Calculated properties

Compound & Space group & Method & Volume [Å³/atom] \\
\hline
monoclinic SnSO5 & C2/c, no. 15 & HSE06 & 13.3 \\